Simulation summary

ScNbFe₂ (space group P4/mmm) was studied in r2SCAN, where its Neel temperature equals 474 K, its mean field temperature equals 542 K, its Curie Weiss temperature equals 12 K, its magnon bandwidth equals 294 meV, its fastest magnon speed equals 76 km/s and its slowest magnon speed equals 55 km/s.
Cr₂NiRu (space group I4/mmm) was studied in r2SCAN (remark: With all its spins parallel, the crystal lies 158 meV per spin above this order in r2SCAN, which is far less than in the model. So its spins don't follow the model, and none of these values can be relied on), where its Neel temperature equals 987 K.
Within r2SCAN, YFeW₂O₈ (space group P1̄) is found to have a Neel temperature of 51 K.
olivine Mn₂GeS₄ was studied in r2SCAN, where its Neel temperature equals 111 K, its mean field temperature equals 190 K, its Curie Weiss temperature equals -315 K, its magnon bandwidth equals 29 meV, its fastest magnon speed equals 6.7 km/s and its slowest magnon speed equals 2.9 km/s.
FeNi₄Al₅ (space group P4/mmm) was studied in r2SCAN (remark: With all its spins parallel, the crystal lies 18 meV per spin above this order in r2SCAN, which is far less than in the model. So its spins don't follow the model, and none of these values can be relied on), where its Neel temperature equals 254 K, its mean field temperature equals 419 K, its Curie Weiss temperature equals -158 K, its magnon bandwidth equals 129 meV and its fastest magnon speed equals 43 km/s.
Sr₂CoCuN (space group P4/mmm) was studied in r2SCAN, where its Neel temperature equals 286 K, its magnon bandwidth equals 580 meV and its fastest magnon speed equals 290 km/s.
Within r2SCAN, Zr₂MnAl (space group P4/mmm) is found to have a Neel temperature of 852 K, a mean field temperature of 1040 K, a Curie Weiss temperature of 793 K, a magnon bandwidth of 235 meV and a fastest magnon speed of 32 km/s.
KMnSb (space group P4/nmm) was studied in r2SCAN, where its Neel temperature equals 212 K and its fastest magnon speed equals 25 km/s.